{"compound": "an O vacancy near the interface of amorphous HfO2 on amorphous InGa3Zn2O8", "system": "0.7 Å into the amorphous InGa3Zn2O8 from interface 2, total charge +2, reaction: H in the O vacancy + H on a nearby anion → the vacancy + H2", "method": "r2SCAN meta-GGA", "remark": "one path at one site in one model; not checked against measurements", "reverse activation energy [eV]": 0.19}
{"compound": "Cu(111) (clean surface)", "system": "(cyclopentadienyl)tris(dimethylamido)hafnium adsorbed on a full inhibitor layer of acetylacetone (enol) (bound by Hacac → C5H7O2* + ½ H2; 2.7 per nm²), 1.48 nm² periodic slab model", "method": "rev-vdW-DF2//r2SCAN+rVV10", "remark": "not checked against measurements; the inhibitors move aside, over an unknown barrier", "E_ads of the molecule (negative = bound) [eV]": -0.62}
{"compound": "SiH₂I(ads) → SiH₂(ads) + I(ads) on Si-terminated PtSi(011) (axes b < a < c)", "method": "harmonic transition-state theory on RPBE//rev-vdW-DF2", "lg(k_fwd/s⁻¹) at 200 °C": 7.3, "lg(k_fwd/s⁻¹) at 300 °C": 8.2, "lg(k_fwd/s⁻¹) at 400 °C": 8.9, "log₁₀(k_−1/s⁻¹), reverse step, per site with θ = 1 for each reacting adsorbate, T = 300 °C": 7.0}
{"compound": "amorphous HfO₂ with 6.7×10¹⁴ OH/cm²", "system": "reaction O-H* + HfCp2Cl2 → O-Hf(C5H5)Cl2* + CpH (HfCp2Cl2 = dichlorobis(cyclopentadienyl)hafnium) at a full inhibitor layer of (dimethylamino)trimethylsilane (bound by SiMe3(NMe2) + H* → SiC3H9* + C2H7N; 2.5 per nm²), 1.19 nm² periodic slab model", "method": "r2SCAN+rVV10", "remark": "not checked against measurements; one patch of a glass that a learned potential made; other bonds change too", "E(adsorbed products) − E(separated reactants) [eV]": 1.22, "overall reaction energy, separated reactants to separated products [eV]": 1.01}